Computed values

compound  symmetry  system  theory  remark  result
Al2CuMg(001) surface  No. 63  14.1 Å slab  GGA-PBEsol  -  DOS within ~0.2 eV of EF 0.376 states/eV per atom
RbC8 (rubidium graphite)  No. 191  (10-10) slab, 4.3 Å slab  GGA-PBE  -  DOS within ~0.2 eV of EF 0.198 states/eV per atom
Al4Cu(001) surface  No. 12  5.9 Å slab  r²SCAN  doubtful: it includes the strain energy of another functional's geometry  surface energy 1.1 J/m^2
Zr2CN  R-3m  -  r²SCAN  -  DOS within ~0.4 eV of EF 0.234 states/eV per atom
ordered Ge2Sn0.5Si0.5N4  No. 1  neutral Si-on-Ge antisite defect (SiGe) (site 3 of 4), 28-site supercell, all Δμ = 0 relative to the elemental phases  r²SCAN+D3(BJ)  doubtful: it includes the strain energy of another functional's geometry  formation energy -2.4 eV
MoCrAl  I4mm  neutral C interstitial, 27-atom cell  GGA-PBE  doubtful  DOS within ~0.4 eV of EF 0.688 states/eV per atom
ordered Cs0.25K0.75Cl  No. 12  substitutional Ba impurity at the Cs site (BaCs), sublattice concentration 1/4  GGA-PBE  -  energy of substitution 0.7 eV
CdGaInSe4  No. 82  substitutional Pb impurity at the Ga site (PbGa), sublattice concentration 1/5  GGA-PBE  doubtful: the moment doesn't fit the electron count, so bands are partly filled on this k-mesh  net magnetic moment of the simulation cell (spin only) 0.750 μ_B; highest spin magnetic moment among all atomic sites 0.095 μ_B
4H-PbI2  P63mc  sheet, 1 layer  PBEsol+D3(BJ)  -  electron band mass 0.27 mₑ
Tl2Ga2Se3Te  P3m1  -  PBE+D4  -  calculated HOMO-LUMO energy gap ΔEHL 0.000 eV
rutile-type magnesium fluoride  -  substitutional S impurity at the F site (SF), doped at 1 in 16, biaxially strained by +1.5% in the (001) plane  RPBE  -  net magnetic moment of the simulation cell (spin only) 1 μ_B; highest spin magnetic moment among all atomic sites 0.464 μ_B
LaNbO4 (lanthanum niobate)  No. 88  (001) slab, 11.5 Å slab  GGA-PBE  -  electron affinity (EA) 2.9 eV
NiPtV(110) surface  No. 47  8.5 Å slab  GGA-PBE  -  DOS within ~0.2 eV of EF 1.116 states/eV per atom
ordered WS0.75Se1.25  No. 156  neutral W-site vacancy (VW) (site 1 of 4), 36-site supercell, all Δμ = 0 relative to the elemental phases  PBE+D3(BJ)  -  formation energy 4.9 eV
L12 Ir3Nb(111) surface  -  6.8 Å slab  GGA-PBE  -  DOS within ~0.2 eV of EF 0.850 states/eV per atom
Al2GaP3  No. 44  neutral H interstitial (H_i), 30-site supercell, all Δμ = 0 relative to the elemental phases  GGA-PBE  -  formation energy 1.8 eV
ordered Mg0.5Cd0.25Zn0.25O  No. 123  neutral Cd-on-Zn antisite defect (CdZn), 32-site supercell, all Δμ = 0 relative to the elemental phases  r²SCAN+rVV10  -  formation energy 0.6 eV
ordered Ga1.5Al1.5As1.5Sb0.5Bi  No. 8  -  PET-OMat-S (machine-learned potential)  -  formation energy -0.2 eV per atom
C5Hf2Ta3  No. 12  neutral Ta-on-Hf antisite defect (TaHf), 30-site supercell, all Δμ = 0 relative to the elemental phases  MACE-MPA-0 (machine-learned potential)  -  formation energy 0.9 eV
beta-silicon nitride  No. 176  substitutional C impurity at the N site (CN) (site 1 of 2), sublattice concentration 1/24  r²SCAN+rVV10  -  net magnetic moment of the simulation cell (spin only) 1 μ_B; highest spin magnetic moment among all atomic sites 0.387 μ_B
Al2AsGaSb2(11-20) surface  No. 156  6.4 Å slab  GGA-PBE  -  average nearest-neighbor distance 2.578 Å; height difference between the highest and lowest nuclei in the film 4.976 Å; minimum atomic pair distance r_min 2.450 Å
AuCu5(001) surface  No. 10  12.8 Å slab  GGA-PBE  -  DOS within ~0.2 eV of EF 0.308 states/eV per atom
KPtS6I  P312  (11-20) surface, 9.2 Å film  GGA-PBEsol  -  surface energy 0.1 J/m^2
Bi3SbTe6  No. 6  -  r²SCAN+D3(BJ)  doubtful: it includes the strain energy of another functional's geometry  formation energy -0.2 eV per atom